Computed values

| compound | system | functional | remark | result |
|---|---|---|---|---|
| amorphous SiOC (9 at.% C, no H, modeled as Si42C10O64) | one Cl2 molecule, at one cell's bottleneck, in a ring of 10 Si, 1 C and 9 O atoms, centred 2.39 Å from the nearest atom of the undisturbed glass, closest contact Cl to O 2.62 Å | transition-state theory on r²SCAN+rVV10 | not checked against measurements; the glass is a bond-switching model; may hold only below about 10^2 Pa; for the intact gas, which may also react with the glass; uncertain by an order of magnitude or more; a real film may be far more permeable | decadic logarithm of the gas permeability coefficient in mol·m⁻¹·s⁻¹·Pa⁻¹ for that cell at infinite dilution and 25 °C -32.6 |
| amorphous In-Ga oxide (In:Ga = 1:1) | O atom (bonded to 1 In and 2 Ga; 3.85 Å from the defect) at an O vacancy (charge +2; the missing O was bonded to 1 In and 3 Ga; nearest metals In at 2.0 Å, Ga at 2.3 Å, Ga at 2.5 Å, Ga at 2.6 Å and Ga at 2.9 Å) | HSE06 on r²SCAN geometries | such values missed their lab check; a learned potential made the glass | C_Q(¹⁷O) 4.47 MHz |
| SiH3CH3 adsorbed on the Co/Si-terminated CoSi(100) surface | - | optB88-vdW//rev-vdW-DF2 | the same calculation in rev-vdW-DF2 missed its lab check on binding energies | adsorption free energy in the harmonic approximation at 200 °C and 10 Pa 0.09 eV; adsorption free energy in the harmonic approximation at 300 °C and 10 Pa 0.33 eV; adsorption free energy in the harmonic approximation at 400 °C and 10 Pa 0.58 eV |
| reaction Si(CH3)(N(C(CH3)(NCH3))(CH3))* → Me-amd* + SiCH3* on Ru(0001) | Me-amd: N,N'-dimethylacetamidinate | harmonic transition-state theory on optB88-vdW//rev-vdW-DF2 | the same calculation in rev-vdW-DF2 missed its lab check on barriers | log₁₀ of the forward rate constant kf (s⁻¹) at 200 °C 10.8; log₁₀ of the forward rate constant kf (s⁻¹) at 300 °C 11.3; log₁₀ of the forward rate constant kf (s⁻¹) at 400 °C 11.7; log10(k_rev/s⁻¹) at 300 °C, per site at unit coverages 7.6 |